| Compound | Symmetry | Theory | Result |
|---|---|---|---|
| Mo3Al2Si4(1 3 1) surface | No. 5 | r²SCAN | surface energy 2.17 J/m2 |
| Li2AgSn | No. 216 | r²SCAN | shear elastic modulus 27 GPa; E 69 GPa |